Computed values

crystal & symmetry & system & functional & remark & unstable stacking fault energy (relaxed only along the normal) [mJ/m²] & fraction of the slip at the energy's maximum (relaxed only along the normal) \\
\hline
cubic AlIr & Pm-3m & slip by 1/2[1-11] on the (110) plane & r2SCAN meta-GGA & not checked against measurements; the energy rises all the way to the end & 1445 & 1 \\